interstitial H in amorphous InGaZnO4 (cooled at 3 K/ps) by DD-PBE0 (remark: a learned potential made the glass; not checked against measurements; leaves out levels buried in the valence band; some of its traps are shallow in r2SCAN, and may ionise in a larger cell) => standard deviation over sites of the filled Kohn-Sham defect level (charge -1, as a hydroxyl beside two trapped electrons) 0.51 eV
the reaction WHCl5* + H* → WCl5* + H2* on W(110) by optB88-vdW//rev-vdW-DF2 (remark: this method puts whole depositions too far uphill; a pose with a barely broken bond is lower) => reaction energy for separately adsorbed reactants and products -0.24 eV
clean (111) facet of Cu, reaction [C4H10N]* + Hf(NMe2)4 → NMe2* + [C4H10N]Hf(NMe2)3 (Hf(NMe2)4 = tetrakis(dimethylamido)hafnium) at a full inhibitor layer of butylamine (bound by BuNH2 → C4H10N* + ½ H2; 6.1 per nm²), less one molecule per cell,, 1.48 nm² periodic slab model by rev-vdW-DF2//r2SCAN+rVV10 (remark: not checked against measurements) => final-state energy with products adsorbed, relative to reactants at infinite separation 0.67 eV, energy of the separated products relative to the separated reactants 0.42 eV
CHF3 adsorbed on bare RuAl(110), coverage 1.00 per nm², intact by r2SCAN+rVV10 => deformation energy of the substrate 0.00 eV, ΔE_def of the adsorbate 0.01 eV, interaction energy of the deformed adsorbate and surface -0.29 eV, ΔEc,nl on adsorption (nonlocal dispersion term) -0.17 eV, ZPE change on adsorption 0.01 eV, highest-frequency harmonic mode of the adsorbate 3043 cm-1